First-principles data

r2SCAN ΔSCF run on amorphous InGaZnO₄ generated with a cooling rate of 3 K/ps, In atom (neighbours O at 2.01, 2.03 and 2.16 Å; H at 1.84 Å; nearest metal Zn at 3.27 Å; 1.84 Å from the defect) at an O vacancy holding two H (charge +2; as one H on metal and a hydroxyl; the missing O was bonded to 2 In and 1 Zn; nearest metals In at 2.1 Å, Zn at 2.1 Å, In at 2.2 Å, Ga at 2.9 Å and Zn at 3.4 Å) (remark: not checked against measurements; a learned potential made the glass; without the cell's charged background, about 0.2 eV higher per unit of positive charge) finished: indium 3d core-level binding energy minus its mean value in the film without defects = 0.40 eV